Simulation summary

formula, system, theory, remark, result
"reaction of adsorbed N,N'-dimethylacetamidinate with adsorbed CH3OH to give adsorbed N,N'-dimethylacetamidine and adsorbed CH3O on Ru(0001)", "HMe-amd: N,N'-dimethylacetamidine, Me-amd: N,N'-dimethylacetamidinate", rev-vdW-DF2, not checked against measurements, "energy change of the surface reaction, each species adsorbed on its own -0.34 eV"
amorphous SiO2 surface with an OH density of 4.1 nm⁻², "reaction WF6 → WF5* + F* at a full inhibitor layer of (dimethylamino)trimethylsilane (bound by SiMe3(NMe2) + H* → SiC3H9* + C2H7N; 2.8 per nm²), less one molecule per cell,, slab cell with a surface area of 1.45 nm²", HSE06-D3(BJ)//r²SCAN+rVV10, not checked against measurements; one patch of a glass that a learned potential made; the slab has a lower form, "ΔE, separated reactants → adsorbed products -0.61 eV"
pristine W(110), "reaction SiH2(NEt2)2 → SiH(NEt2)2* + H* (SiH2(NEt2)2 = bis(diethylamino)silane), slab cell with a surface area of 1.13 nm²", optB88-vdW//r²SCAN+rVV10, not checked against measurements, "ΔE, separated reactants → adsorbed products -3.62 eV"
pristine Mo(110), "reaction MoO2Cl2 → MoO2Cl2* (between the inhibitors) at a full inhibitor layer of trimethoxy(propyl)silane (bound by Si(nPr)(OMe)3 → SiC5H13O2* + CH2O* + ½ H2; 2.0 per nm²), slab cell with a surface area of 1.54 nm²", rev-vdW-DF2//r²SCAN+rVV10, not checked against measurements, "ΔE, separated reactants → adsorbed products -3.55 eV"
non-crystalline SiOCN with 11 atom % H (represented by Si40O40N18C10H14), "reaction Si-C + NH3 → Si-NH2 + H-C of one molecule with one Si-C bond, one bond chosen as representative, 1.84 Å long, coordination 1 O + 3 C at the attacked Si and 2 H + 2 Si at the leaving C, angles to the bond at that C 105°, 109°, 114°", r²SCAN+rVV10, this method missed its lab check on reaction energies; the glass is a bond-switching model, E(product) − E(empty glass) − E(free molecule) 0.45 eV
splitting of SiH2CH2CHCH2* into CH2CHCH2* + SiH2* on the mixed nickel/silicon-terminated NiSi(111) surface, -, r²SCAN+rVV10//rev-vdW-DF2, not checked against measurements, "energy change of the surface reaction, each species adsorbed on its own -0.61 eV"
the reaction Rh(CH3C(O)CHC(CH2)O)(acac)* → Rh(acac)* + CH3C(O)CHC(CH2)O* on Rh(111), acac: acetylacetonate, r²SCAN+rVV10//rev-vdW-DF2, this method puts whole depositions too far uphill; the slab's lower magnetic state isn't used, "energy change of the surface reaction, each species adsorbed on its own 1.10 eV"
elementary step CH3CH(CH3)NCHCNC(CH2)CH2* + * → CH3CH(CH2)NCHCNC(CH2)CH2* + H* on Ni(111), -, r²SCAN+rVV10//rev-vdW-DF2, not checked against measurements; its magnetic state may differ from rev-vdW-DF2's, "energy change of the surface reaction, each species adsorbed on its own 0.02 eV"